First-principles data

At the r²SCAN level, YCuOTe in P4/nmm shows a calculated density of 6.599 g cm⁻³, a mean nearest-neighbour (NN) spacing of 2.455 Å, a unit-cell parameter a of 3.983 Å, a cell length c of 9.391 Å and an average distance from the Y site to its 4 nearest neighbors of 2.261 Å. According to r²SCAN, tetragonal SnMnAgCuSe4 in #82 has a calculated density of 5.426 g cm⁻³, a mean nearest-neighbour (NN) spacing of 2.476 Å, a unit-cell parameter a of 5.885 Å, a cell length c of 11.68 Å and an average distance from the Mn site to its 4 nearest neighbors of 2.555 Å. According to r²SCAN, ZnO2 in Pa-3 (-3% biaxial strain in the (001) plane) has a calculated density of 5.770 g cm⁻³, a mean nearest-neighbour (NN) spacing of 1.662 Å, a shortest Zn–neighbor distance in the first coordination shell of 2.037 Å, a longest Zn bond length in the first coordination shell of 2.146 Å and a lattice strain Δd/d_0 of the (001) planes of 2.988 %. In the lab, unstrained ZnO2 (cubic, Pa-3) shows a density of 5.6 g/cm³ (X-ray density, Z = 4). At the r²SCAN level, rhombohedral GaN in #160 shows a calculated density of 6.113 g cm⁻³, a mean nearest-neighbour (NN) spacing of 1.947 Å, a unit-cell parameter a of 3.181 Å, a cell length c of 38.92 Å and an average distance from the Ga site to its 4 nearest neighbors of 1.948 Å. Experiment gives GaN (hexagonal, P63mc) a density of 6.07 g/cm³. According to HSE, tetragonal PdCs2H4 in #139 has a calculated density of 3.543 g cm⁻³, a mean nearest-neighbour (NN) spacing of 2.087 Å, a unit-cell parameter a of 6.424 Å, a cell length c of 8.546 Å and an average distance from the Cs site to its 8 nearest neighbors of 3.180 Å. According to r²SCAN, La2O3 in Pbcn has a calculated density of 6.272 g cm⁻³, a mean nearest-neighbour (NN) spacing of 2.388 Å, a unit-cell parameter a of 8.922 Å, a b lattice parameter of 6.190 Å, a cell length c of 6.248 Å and an average distance from the La site to its 6 nearest neighbors of 2.458 Å. When La2O3 (P-3m1) is measured, the density is 6.51 g/cm³ (theoretical full density). According to r²SCAN, hexagonal NiPdAs in #189 has a calculated density of 9.644 g cm⁻³, a mean nearest-neighbour (NN) spacing of 2.429 Å, a unit-cell parameter a of 6.172 Å, a cell length c of 3.759 Å and an average bond length from Pd to its 11 closest atoms of 2.762 Å. In the lab, NiPdAs (majakite) shows a density of 10.5 g/cm³ (calculated from cell, X-ray). According to r²SCAN, tetragonal Ga3Fe4 in #139 has a calculated density of 7.943 g cm⁻³, a mean nearest-neighbour (NN) spacing of 2.526 Å, a unit-cell parameter a of 3.097 Å, a cell length c of 18.86 Å and an average distance from the Ga site to its 14 nearest neighbors of 2.765 Å. At the r²SCAN level, rhombohedral AuRb2F in #166 shows a calculated density of 5.303 g cm⁻³, a mean nearest-neighbour (NN) spacing of 3.016 Å, a unit-cell parameter a of 4.285 Å, a cell length c of 22.86 Å and an average distance from the F site to its 6 nearest neighbors of 2.894 Å. At the r²SCAN level, YInSi2O7 in C2 shows a calculated density of 4.498 g cm⁻³, a mean nearest-neighbour (NN) spacing of 1.730 Å, a unit-cell parameter a of 6.776 Å, a b lattice parameter of 8.781 Å, a cell length c of 4.711 Å and a β (conventional cell) of 101.6 °. According to GGA-PBEsol, tetragonal CdLiCs2F6 in #139 has a calculated density of 5.134 g cm⁻³, a mean nearest-neighbour (NN) spacing of 2.334 Å, a unit-cell parameter a of 6.117 Å, a cell length c of 8.629 Å and an average distance from the Li site to its 6 nearest neighbors of 2.154 Å. At the GGA-PBEsol level, hexagonal Ga2Sc in #191 shows a calculated density of 5.931 g cm⁻³, a unit-cell parameter a of 4.313 Å and a cell length c of 3.204 Å. At the r²SCAN level, Au2AgZn in P4/mmm (at 6 GPa) shows a calculated density of 14.87 g cm⁻³ and a mean nearest-neighbour (NN) spacing of 2.714 Å. At the r²SCAN level, tetragonal Lu2SiSe in #123 shows a calculated density of 8.400 g cm⁻³, a mean nearest-neighbour (NN) spacing of 2.820 Å, a unit-cell parameter a of 4.002 Å, a cell length c of 5.640 Å and an average distance from the Lu site to its 6 nearest neighbors of 2.827 Å. According to GGA-PBEsol, Fe2Zn2OS3 in C222 has a calculated density of 4.698 g cm⁻³, a mean nearest-neighbour (NN) spacing of 2.120 Å, a unit-cell parameter a of 4.953 Å, a b lattice parameter of 4.987 Å, a cell length c of 10.15 Å and an average distance from the S site to its 4 nearest neighbors of 2.224 Å. At the r²SCAN level, NbIrGe in P-6m2 shows a calculated density of 12.85 g cm⁻³, a mean nearest-neighbour (NN) spacing of 2.617 Å, a unit-cell parameter a of 4.311 Å, a cell length c of 2.873 Å and an average distance from the Nb site to its 14 nearest neighbors of 2.874 Å.